DFT results

polar orthorhombic (Pca21) HfO2 with La on 6.25% of the cation sites and compensating vacancies on 1.56% of the O sites, (001) film at +2% biaxial strain, one quasi-random Hf30La2O63 cell, uniform polarization reversal with oxygen crossing the cation planes, through Pbcm by LDA (remark: the same calculation in r2SCAN+rVV10 missed its lab check; real films switch at far lower fields) → theoretical intrinsic coercivity from the steepest slope of the polarization-reversal path, forward 16.9 MV/cm, intrinsic E_c from the steepest slope of the path (backward) 16.7 MV/cm
CH3OH adsorbed on Mo(110) precovered with 6.2 I per nm², 1.12 nm² cell by rev-vdW-DF2 (remark: this method missed its lab check on clean surfaces) → ΔE_ads (negative for stable adsorption) -0.52 eV, change in adsorption energy relative to the clean surface (positive = weaker binding) 0.32 eV